DFT results

[DFT (LDA)] Pt4Zr3Sb4 (I-42m): hole effective mass m_h* harmonically averaged over directions = 0.480 m0
[LAK] Ga2BaP2O7 (R32), lattice fixed to that of BaGa2B2O7 (remark: doubtful: a control may not isolate what it is meant to, or may not be quite as described): hole effective mass m_h* harmonically averaged over directions = 1.750 m0
[r2SCAN+D3(BJ)] Ga2B4N3As3 (Amm2): hole effective mass m_h* harmonically averaged over directions = 0.465 m0
[r2SCAN+D3(BJ)-ATM] C3H8ClNO4 (P21/c), at a pressure of 2 GPa (remark: doubtful): hole effective mass m_h* harmonically averaged over directions = 4.135 m0
[DFT-r2SCAN] Ag2SiSe3 (Cc) (remark: doubtful): hole effective mass m_h* harmonically averaged over directions = 0.453 m0
[DFT (LDA)] C20H16Br2 (P-1): hole effective mass m_h* harmonically averaged over directions = 4.648 m0
[r2SCAN+D3(BJ)] C8H18N2O4 (C2/m), at a pressure of 1 GPa (remark: doubtful): hole effective mass m_h* harmonically averaged over directions = 3.660 m0
[TASK] Mg4KSb3 (R-3m): hole effective mass m_h* harmonically averaged over directions = 0.395 m0
[SG4] Ba4SbTe2Cl (I4/mmm): hole effective mass m_h* harmonically averaged over directions = 0.306 m0, shear modulus (VRH average) = 16.25 GPa, Young's modulus (Voigt–Reuss–Hill average) = 40.92 GPa, elastic modulus C11 = 75.42 GPa, elastic modulus C12 = 7.58 GPa
[rVV10] C4H10N4O2 (P21/c), [010], [001] shear strain component = +5.4% (remark: doubtful): hole effective mass m_h* harmonically averaged over directions = 4.680 m0
[DFT-r2SCAN] Pb4Cs4I3Cl9 (Pm), (100) in-plane biaxial strain of +2%: hole effective mass m_h* harmonically averaged over directions = 1.886 m0, energy relative to the unstrained structure = 1.585 meV per atom, mean biaxial stress (tension positive) = 0.392 GPa
[DFT-r2SCAN] Y2OS2 (P4/nmm), on the lattice of Bi2OS2 (remark: doubtful): hole effective mass m_h* harmonically averaged over directions = 1.129 m0
[vdW-DF] scheelite-type ZrGeO4, [100], [001] shear strain component = +2.25% (remark: doubtful): hole effective mass m_h* harmonically averaged over directions = 1.524 m0
[GLLB-SC] AgYSe2 (C2/m): hole effective mass m_h* harmonically averaged over directions = 0.415 m0
[DFT-r2SCAN] Ti4Bi2NaCsO12 (Amm2), (001) in-plane biaxial strain of -1.5% (remark: doubtful): hole effective mass m_h* harmonically averaged over directions = 1.473 m0
[GLLB-SC] ordered In0.4Al0.6N (C2/m), (001) in-plane biaxial strain of +2%: hole effective mass m_h* harmonically averaged over directions = 0.772 m0
[rVV10] C7H9NO2S (P1) (remark: doubtful: the cell isn't fully relaxed): hole effective mass m_h* harmonically averaged over directions = 3.309 m0
[optPBE-vdW] C4H6O2 (Fdd2), at a pressure of 2 GPa (remark: doubtful): hole effective mass m_h* harmonically averaged over directions = 4.044 m0
[DFT-PBEsol] Hg3BeS4 (P-43m), at a pressure of 1 GPa: hole effective mass m_h* harmonically averaged over directions = 0.863 m0, optical transition energy (median) = 4.049 eV
[DFT-r2SCAN] Ag6AsPO8 (R3), -4.5% biaxial strain in the (10-10) plane, other dimensions held: hole effective mass m_h* harmonically averaged over directions = 2.099 m0, mean biaxial stress (tension positive) = -8.730 GPa
[rVV10] C5H10N2Te2 (C2/c), at a pressure of 6 GPa: hole effective mass m_h* harmonically averaged over directions = 0.764 m0
[DFT-PBEsol] AlPSSe3 (P1): hole effective mass m_h* harmonically averaged over directions = 0.715 m0
[rev-vdW-DF2] B2S2O9 (C2), (001) in-plane biaxial strain of +1%: hole effective mass m_h* harmonically averaged over directions = 2.728 m0, energy relative to the unstrained structure = 0.810 meV per atom, mean biaxial stress (tension positive) = 1.643 GPa
[PBEsol+D3] C9H5N (P-1): hole effective mass m_h* harmonically averaged over directions = 2.685 m0
[HSEsol] Al2CaS4 (I422), +1.6% axial strain along [100] at fixed cross-section (remark: doubtful): hole effective mass m_h* harmonically averaged over directions = 1.050 m0
[DFT-PBEsol] CdMgCa4P2As2 (Cm), (001) in-plane biaxial strain of -0.5%: hole effective mass m_h* harmonically averaged over directions = 0.484 m0, energy relative to the unstrained structure = 0.448 meV per atom, mean biaxial stress (tension positive) = -0.535 GPa
[optB88-vdW] MoW3Se4Te4 (Cm): hole effective mass m_h* harmonically averaged over directions = 1.133 m0
[DFT-r2SCAN] GdOH (R-3m), (0001) in-plane biaxial strain of +3%: hole effective mass m_h* harmonically averaged over directions = 0.810 m0, maximum spin magnetic moment on a single atom = 6.754 μB, energy relative to the unstrained structure = 16.64 meV per atom, mean biaxial stress (tension positive) = 6.641 GPa
[DFT (LDA)] LaSH (P-6m2), at a pressure of 12 GPa: hole effective mass m_h* harmonically averaged over directions = 0.361 m0
[DFT-r2SCAN] Li3PSe4 (Pmn21), ε_biax = -2.4% in the (010) plane, all other strains zero (remark: doubtful): hole effective mass m_h* harmonically averaged over directions = 1.242 m0
[DFT-r2SCAN] PbMg2Cl6 (P-31m), (0001) in-plane biaxial strain of -1.5% (remark: doubtful): hole effective mass m_h* harmonically averaged over directions = 1.253 m0
[DFT (LDA)] ordered SnTe0.125S0.875 (Cm): hole effective mass m_h* harmonically averaged over directions = 1.401 m0